compound, symmetry, case, theory, d_min(F-Ti) [angstrom], d_min(F-Si) [angstrom], off-center displacement of F from the vacancy at the nearest ideal Si site [angstrom]
orthorhombic titanium disilicide (TiSi2), #63, "bound F–vacancy pair, with the vacancy on the Si site,, the lowest of the inequivalent Si sites, F next to 3 Ti and 3 Si", r2SCAN, 2.11, 2.56, 0.92